Simulation summary

Crystal & Space group & Case & Method & Remark & Result \\
\hline
Ag4 Al1 Zn2 & Cmmm & - & SCAN+rVV10 & doubtful & density of states within about 0.4 eV of the Fermi level 0.265 states/eV per atom \\
iron monoboride & Cmcm & Mn substituting for Fe (Mn_Fe), 1/12 substitution & DFT (LDA) & - & density of states within about 0.4 eV of the Fermi level 0.809 states/eV per atom; spin polarisation near the Fermi level -45.79 %; net spin moment of the cell 13.02 μB; largest spin moment on one atom 1.635 μB \\
Zr3N & R-3c & - & DFT-HSE06 & - & density of states within about 0.4 eV of the Fermi level 0.576 states/eV per atom \\
Zr6CN5 & C2/m & As substituting for N (site 2 of 3), 20% As & DFT (LDA) & - & density of states within about 0.4 eV of the Fermi level 0.301 states/eV per atom \\
Ga5 Ti3 & Pmmm & W substituting for Ti (W_Ti) (next to 8 Ga and 4 Ti), 1/12 substitution & r2SCAN+rVV10 & - & density of states within about 0.4 eV of the Fermi level 0.421 states/eV per atom \\
Cr7 Mo6 & R-3m & Hf substituting for Mo (Hf_Mo) (8-fold site), 1/24 substitution & DFT-r2SCAN & - & density of states within about 0.4 eV of the Fermi level 1.027 states/eV per atom \\
eta-Ti3Cu3O & - & Fe substituting for Cu (Fe_Cu) (6-fold site), 1/12 substitution & r2SCAN+rVV10 & - & density of states within about 0.4 eV of the Fermi level 0.753 states/eV per atom; spin polarisation near the Fermi level 7.27 %; net spin moment of the cell 2.751 μB; largest spin moment on one atom 2.906 μB \\
hexagonal vanadium diboride & - & Te substituting for B (Te_B), 2.08% Te-doped & DFT-PBEsol & - & density of states within about 0.4 eV of the Fermi level 0.447 states/eV per atom \\